Within RPBE, Y located at the Σ5 (001) twist grain boundary of bcc Mo (one solute atom per 0.99 nm²) (remark: the same calculation in r2SCAN missed its lab check) is found to have a segregation energy at the most stable site, relative to a substitutional site in bulk Mo (negative = favorable segregation) of -1.13 eV.